First-principles data

Within r2SCAN+U, Mn$_{3}$CoMgO$_{8}$ (Cm) is found to have a mean Bader basin volume (Mg) of 5.4 Å³, a mean Bader basin volume (Co) of 9.1 Å³, a mean Bader basin volume (Mn) of 6.8 Å³ and a mean Bader basin volume (O) of 13.2 Å³. Within r2SCAN+SOC, Mn$_{9}$NbZr$_{2}$ (R$\bar{3}$m) is found to have an orbital moments (spins along a, Zr) of -0.008 μB and an orbital moments (spins along [0.50 1 −0.02], Zr) of -0.009 μB. Vac$_{V}$ in VTaO$_{5}$ (P2$_{1}$/c) (site 4e at 0.15 0.74 0.56) was studied in r2SCAN with HSE06 band edges, where its unpaired electrons (charge +3) equals 2. Within DFT (r2SCAN), IrRuMgO$_{6}$ (P$\bar{3}$1c) is found to have a field gradient's asymmetry (Ir) of 0.00, a quadrupole coupling size (Ir) of 377 MHz and a highest NQR line (Ir) of 189 MHz. Within HSE06+SOC, hole-type charge carriers in In$_{4}$Te$_{3}$ (Pnnm) is found to have a highest power factor over relaxation time (300 K) of 3.9 ×10¹⁰ W/(m K² s), a highest power factor over relaxation time (600 K) of 8.9 ×10¹⁰ W/(m K² s) and a highest power factor over relaxation time (900 K) of 15 ×10¹⁰ W/(m K² s). Within DFT (r2SCAN), KH3PO3F (P21/c) is found to have a rms displacement along one axis at 298 K (K) of 0.161 Å, a rms displacement along one axis at 298 K (H) of 0.207 Å, a rms displacement along one axis at 298 K (P) of 0.149 Å, a rms displacement along one axis at 298 K (O) of 0.172 Å and a rms displacement along one axis at 298 K (F) of 0.209 Å. PdAgF$_{6}$ (P$\bar{1}$) was studied in DFT (r2SCAN), where its electron density of states mass equals 6.7 m_e and its effective density of conduction states at 300 K equals 4.3e+20 per cm³. the Ga$_{0.4375}$In$_{0.5625}$P/GaSb$_{0.375}$P$_{0.625}$ heterojunction on a (001) In$_{0.0625}$Al$_{0.9375}$P substrate was studied in HSE06+SOC (remark: the electron barrier from the first layer into the second and hole barrier from the first layer into the second missed their lab checks), where its electron barrier from the first layer into the second equals -0.080 eV.